DFT results

r²SCAN gives rubidium zirconium nitride (RbZr2N3) [P-3m1] a D_calc of 5.78 g/cc.
r2SCAN+U predicts that Co2Sc3F15 [P2/m] has a D_calc of 2.80 g/cc and an energy relative to the most stable decomposition products of 24 meV atom⁻¹.
r2SCAN+U predicts that thallium iron oxide (TlFe2O5) [P-1] has a formation energy from the elements of -1.22 eV per atom.
r²SCAN gives lanthanum nickel germanide (LaNi2Ge2) [I4/mmm] a shear modulus μ of 41 GPa.
PBEsol+DMFT at 600 K with U = 5.6 eV predicts that AlCrSbO6 [P42nm] (u: 5.6, double counting: following, kelvin: 600) has a magnetic-ion character at the poorer band edge in DMFT, set to 0 if gapless or if a wide band determines the gap of 0.0 %.
PBE gives AlZrTaO6 [Fdd2] a computed direct band gap of 3.92 eV.
r²SCAN predicts that cobalt nickel beryllium silicide (Co2Ni2Be3Si) [R-3m] has an atomic volume of 9.0 Å3/atom.
r²SCAN gives the Mn-Pd-Au compound MnPdAu [I4mm] a maximum atomic magnetic moment μ_max of 4.11 Bohr magnetons, a magnetization of 0.00 T, an absolute spin polarisation at the Fermi level of 0.0 % and an energy of the lowest non-ferromagnetic order relative to the ferromagnetic state of -81.6 meV per magnetic atom.